{"compound": "a-Al2O3 with F coverage of 7.2 nm⁻²", "system": "F atom (bonded to 3 Al of the surface) of reacted HF (split into F (on Al) and H (on O)), coverage 0.90 × 10¹⁴ cm⁻²", "method": "r²SCAN+rVV10", "remark": "one small patch, and a learned potential made the glass; the surface is metastable, as it has a lower form; other products may be lower", "shortest bond length F-Al (to the surface) [Å]": 1.85, "longest bond length F-Al (to the surface) [Å]": 2.13, "height above the adsorbate-free surface's top heavy atom [Å]": -4.1}